Computed values

WC run on Al1 In1 N2 (P4/mmm, tetragonal) (remark: doubtful: it includes the strain energy of another functional's geometry) finished: formation energy referenced to the Fm-3m phases of AlN and InN = 283.6 meV/atom
PBE+D3 run on Al3 In1 N4 (Pm-3m, cubic) finished: formation energy referenced to the Fm-3m phases of AlN and InN = 270.7 meV/atom